Crystal; Symmetry; Functional; Compression modulus [GPa]
ZrMnGe; P4/nmm, No. 129; r2SCAN meta-GGA; 120